Ti$_{2}$N$_{2}$S (Cmc2$_{1}$) by PBEsol => volume 17.7 A^3/atom
TiNb5Al2C4 (P-3m1), neutral Ti-on-Al antisite, 48-atom cell, from the pure elements by SevenNet-0 (machine-learned potential) => formation energy E$_{f}$ 0.63 eV